Computed values

We ran r²SCAN+rVV10 and r²SCAN on potassium lanthanum sulfide (KLaS$_{2}$) in R$\bar{3}$m and found that its mean polar LO phonon energy is 35 meV. When Er$_{2}$O$_{2}$Se in P$\bar{3}$m1 is calculated with DFT-r2SCAN, the mean polar LO phonon energy is 51 meV. We ran DFT-r2SCAN on sodium zirconium fluoride (Na$_{5}$Zr$_{2}$F$_{13}$) in C2/m and found that its mean polar LO phonon energy is 47 meV. When strontium aluminum phosphide (Sr$_{3}$Al$_{2}$P$_{4}$) in C2/c is calculated with DFT-r2SCAN, the mean polar LO phonon energy is 33 meV. We ran r²SCAN+rVV10 and r²SCAN on ordered Sr$_{0.5}$Ca$_{0.5}$S in R$\bar{3}$m and found that its mean polar LO phonon energy is 40 meV. We ran DFT-r2SCAN on NdCuOTe in P4/nmm and found that its mean polar LO phonon energy is 33 meV. We ran r²SCAN+rVV10 and r²SCAN on ordered In$_{0.875}$Al$_{0.125}$P in F$\bar{4}$3m and found that its mean polar LO phonon energy is 43 meV. When CuAlGeS$_{4}$ in I$\bar{4}$ is calculated with DFT-r2SCAN, the mean polar LO phonon energy is 45 meV. We ran DFT-r2SCAN on Sc3AsO7 in C2221 and found that its mean polar LO phonon energy is 76 meV. When Tl$_{6}$SeI$_{4}$ in P4/mnc is calculated with r²SCAN+rVV10 and r²SCAN, the mean polar LO phonon energy is 13 meV. When K$_{2}$SiP$_{2}$ in Ibam is calculated with r²SCAN+rVV10 and r²SCAN, the mean polar LO phonon energy is 30 meV. We ran DFT-r2SCAN on MgPtO3 in R3c and found that its mean polar LO phonon energy is 73 meV.